DFT results

DFT-r2SCAN predicts that one Ar atom captured by the Al monovacancy in PtAl2 (space group Fm-3m, no. 225) (Ar coordinated by 4 Pt and 6 Al) has a minimum Ar-Pt distance of 2.76 Å, a minimum Ar-Al distance of 3.08 Å and an Ar–vacancy distance (vacancy on the nearest ideal Al site) of 0.00 Å.